BaNi2Sn2 (space group No. 63) was studied in r2SCAN, where its E_f equals -0.41 eV atom⁻¹.